C6H18N4O6 (P21/c)
functional: r2SCAN
r2SCAN-calculated gap in the absence of spin-orbit effects: 4.17 eV

vanadyl trifluoride (VOF₃) (#76)
functional: r2SCAN
average QTAIM atomic volume of V: 6.6 Å3
average QTAIM atomic volume of O: 14.7 Å3
average QTAIM atomic volume of F: 13.4 Å3

C₃H₆NO₅PZn (#14)
functional: r2SCAN+rVV10
C 2p electron count per atom (filled states): 2.6
normalized first moment of the occupied C 2p projected density of states about the VBM: -5.12 eV
P 3p electron count per atom (filled states): 1.3
normalized first moment of the occupied P 3p projected density of states about the VBM: -4.98 eV
O 2p electron count per atom (filled states): 5.0
normalized first moment of the occupied O 2p projected density of states about the VBM: -2.73 eV

Ga₃N₃OZn (#1)
functional: r2SCAN shifted to the HSE06 gap
refractive index nearly perpendicular to (100) at a wavelength of 589 nm: 2.24
index of refraction at 6° to the b-axis for a wavelength of 589 nm: 2.24
n (λ = 589 nm, E at 3° to c): 2.26

Ag₂Cl₈Cu₃ (#12)
functional: r2SCAN+U
E_form: -0.69 eV per atom

Hf7Co2Bi2 (Imm2)
functional: r2SCAN
E_form: -0.23 eV per atom

CrVO4-type titanium(III) orthophosphate
functional: r2SCAN+U
calculated minimum direct band gap: 2.22 eV

Sr2RhAg (P4/mmm)
functional: r2SCAN
bare Drude plasma energy: 3.49 eV
lowest bare plasma energy over all polarisations: 3.41 eV
lowest volume plasmon energy E_p: 8.43 eV
plasmonic FOM (−Re ε/Im ε) at 633 nm: 0.46
fraction of incident sunlight absorbed by an opaque specimen: 38 %
visible transmittance T_vis at a film thickness of 10 nm: 34 %

Cl₃HSn (#14), Sn-119 Mossbauer data
functional: r2SCAN+rVV10
Sn Mössbauer isomer shift with respect to CaSnO₃ or SnO₂: 3.84 mm/s
nuclear quadrupole splitting of Sn: 1.10 mm/s
electric field gradient V_zz at Sn: -13.2 ×10²¹ V/m²
EFG asymmetry parameter η at the Sn site: 0.23

CeGdP₂Pd₂ (#164)
functional: r2SCAN
nearest-neighbour Pd–P distance: 2.43 Å
nearest-neighbour Gd–Pd distance: 3.07 Å
nearest-neighbour Ce–P distance: 3.14 Å

Ba2Ir3AuSn4 (P-4m2)
functional: r2SCAN
Ba 5p electron count per atom (filled states): 6.0
centre of gravity of the occupied Ba 5p states with respect to the Fermi energy: -13.31 eV
Ir 5d electron count per atom (filled states): 8.3
centre of gravity of the occupied Ir 5d states with respect to the Fermi energy: -2.17 eV
Au 5d electron count per atom (filled states): 9.7
centre of gravity of the occupied Au 5d states with respect to the Fermi energy: -5.09 eV

Br₇ITi₃ (#1)
functional: r2SCAN+U+rVV10 shifted to the HSE06 gap
static refractive index n(0): 2.24
ε_∞: 5.03
optical constant n at 589 nm: 2.09
long-wavelength refractive-index anisotropy: 0.350
Δn at 589 nm: 0.271
energy at which direct absorption first reaches 1 per micrometre: 1.49 eV